Formula & Space group & Case & Method & Remark & Result \\
\hline
Ge4Sb2Te5Se & Pm & - & r²SCAN+rVV10 & - & formation enthalpy 0.0 eV/atom \\
Y4N2STe2 & C2/m & V_Te^{×}, simulation box of 27 atoms & DFT (r2SCAN) & - & average outward relaxation of the first-neighbor shell around the defect 0.027 Å; maximum host-atom displacement 0.288 Å \\
Mg2Cd4TeSe5 & P1 & - & DFT (r2SCAN) & - & volume 29 Å3/atom \\
TaNbCN & P63mc & neutral Nb-on-Ta antisite, 32-atom cell & DFT (r2SCAN) & - & average outward relaxation of the first-neighbor shell around the defect 0.022 Å; maximum host-atom displacement 0.028 Å \\
Rb2PdSSe & Cmc2_1 & (100)-oriented surface, 7.4 Å slab & MS-PBEl & doubtful: it includes the strain energy of another functional's geometry & E_surf 0.5 J/m2 \\
WO3 & Pbcn & Hf substituting for W, 1 in 8 & B3PW91 & - & computed ε(lowest unoccupied) − ε(highest occupied) 0.000 eV \\
MgSn2Sb2 & Cmc2_1 & (100)-oriented surface, 9.5 Å slab & hybrid DFT (HSE06) & - & computed bandgap energy 0.0 eV \\
Ta3S2 & I4/mmm & C_i^{×}, simulation box of 25 atoms & r²SCAN+D3(BJ) & - & near-Fermi-level density of states (DOS, window half-width ≈ 0.4 eV) 0.427 states/eV per atom \\
SrS2O6 (strontium dithionate) & R3 & atomically thin sheet, thickness of 4 layers & rVV10 & doubtful & CBM depth below vacuum 3.0 eV \\
ordered In0.4Al0.6N & R3m & V_Al^{×} (site 2 of 3), 40-atom host supercell, chemical potentials taken from the elemental phases & r²SCAN+D3(BJ)-ATM & - & energy of formation 9.2 eV \\
MgCo2B2 & I4/mmm & In_Mg, sublattice concentration 1/5 & DFT (PBEsol) & - & near-Fermi-level density of states (DOS, window half-width ≈ 0.4 eV) 0.282 states/eV per atom \\
ScNi & Pm-3m & (110)-oriented surface, 13.3 Å slab & DFT (LDA) & - & WF 3.8 eV \\
Ru2CoNiAl4 & I4/mmm & (100)-oriented surface, 4.2 Å slab & DFT (r2SCAN) & - & WF 4.8 eV \\
V3Ir & Fm-3m & (110)-oriented surface, 10.5 Å slab & r²SCAN+rVV10 & - & near-Fermi-level density of states (DOS, window half-width ≈ 0.2 eV) 0.878 states/eV per atom \\
Sr4AsPClBr & P2/m & - & DFT (r2SCAN) & - & bulk modulus B 32 GPa \\
CaMg5Sn6 & - & thin (010)-oriented layer, ~14 Å slab cut parallel to the {110} planes of the tetragonal parent structure & HSE03 & doubtful & near-Fermi-level density of states (DOS, window half-width ≈ 0.2 eV) 0.401 states/eV per atom \\
Li2Pb2S3 & C2/m & - & PET-MAD-S 1.6 (machine-learned potential) & - & elastic-constant Debye temperature TD 215.5 K \\
Pd5Se & C2/m & (010)-oriented surface, 4.3 Å slab & DFT (r2SCAN) & - & WF 4.9 eV \\
Fe4ZnGa & C2/m & (110) surface, 7.0 Å film & DFT (PBEsol) & - & computed bandgap energy 0.0 eV \\
ordered Mg0.5Cd0.5O & Pmmn & (010)-oriented surface, 9.0 Å slab & DFT (r2SCAN) & - & E_surf 0.8 J/m2 \\
ZnCr2GeO6 & R3 & Ga substituting for Ge, 1 in 4 & vdW-DF2 & - & M_tot per cell 23 Bohr magnetons; largest on-site spin moment 2.756 Bohr magnetons \\
Ti3Nb2Al2C3 & R-3m & neutral Al vacancy, 40-atom cell, from the pure elements & DFT (r2SCAN) & - & energy of formation 3.4 eV \\
HfNbTi3C5 & I4mm & Y substituting for Hf, 1 in 5 & r²SCAN+rVV10 & - & energy of substitution 2.5 eV \\
MoVS3Se & Pm & atomically thin sheet, 1 monolayer & r²SCAN+D3(BJ) & - & ⟨dNN⟩ 2.374 Å; thickness between the outermost atoms 3.175 Å; lattice parameter a 3.208 Å; b-axis lattice constant 5.573 Å \\